Computed values

Compound & Symmetry & Method & Resistivity ρ at 300 K [μΩ·cm] \\
\hline
C15 LaRh$_{2}$ & Fd$\bar{3}$m & r2SCAN & 27.7 \\
Y$_{2}$AgCd & P4/mmm & r2SCAN & 33.7 \\
LiSrAuBiAs & P4/nmm & PBEsol & 31.0 \\
SrPt3Be2 & P6/mmm & r2SCAN & 8.5 \\
ThPtAl & P$\bar{6}$2m & PBEsol & 43.7 \\
Na2AlSi & P4/nmm & PBEsol & 15.4 \\
ThBe$_{2}$H$_{2}$ & P$\bar{3}$m1 & r2SCAN & 21.2 \\
Pt$_{2}$Be & I4/mmm & r2SCAN & 4.8 \\
CaRh2Si2 & I4/mmm & PBEsol & 10.8 \\
Mg2PdPt & I4/mmm & PBEsol & 3.0 \\
copper(II) selenide (CuSe) & F$\bar{4}$3m & r2SCAN & 18.6 \\
Ca$_{2}$MgCu$_{2}$ & Immm & PBEsol & 11.4 \\
LaAl$_{2}$Si$_{2}$ & P$\bar{3}$m1 & r2SCAN & 20.5 \\
Ti$_{2}$NH & P2$_{1}$/m & PBEsol & 17.8 \\
Heusler Ru2TiAl & Fm-3m & r2SCAN & 23.1 \\
RuGa$_{2}$ & I4/mmm & PBEsol & 27.6 \\
ThRu$_{2}$Ge$_{2}$ & I4/mmm & PBEsol & 22.7 \\
ordered Na$_{0.5}$Li$_{0.5}$Pd & P$\bar{6}$m2 & r2SCAN & 3.5 \\
ScPtZn & Cmcm & r2SCAN & 14.6 \\
ScMgRh$_{2}$ & Fm$\bar{3}$m & PBEsol & 5.1 \\
Ca$_{2}$MgAl$_{3}$ & R$\bar{3}$m & PBEsol & 12.7 \\
SrMg$_{4}$Si & Cmcm & r2SCAN & 17.7 \\
RhSn & P$\bar{6}$2m & PBEsol & 6.2 \\
BaPd$_{2}$Bi$_{2}$ & P2$_{1}$/m & r2SCAN & 38.7 \\
CaSnAs & P4/nmm & r2SCAN & 32.5 \\
Lu$_{2}$TcAg & P4/mmm & r2SCAN & 17.4 \\
Nb$_{2}$Zn$_{5}$Ga & I4/mmm & r2SCAN & 9.5 \\
ordered Mg$_{0.5}$Hg$_{0.5}$ & Pm$\bar{3}$m & PBEsol & 6.2 \\
CeIr & Cmcm & r2SCAN & 17.1 \\
Pt2CuZn & P4/mmm & PBEsol & 5.0 \\
Pd$_{2}$Be & I4/mmm & PBEsol & 3.5 \\
MgRhTe & F-43m & r2SCAN & 21.3 \\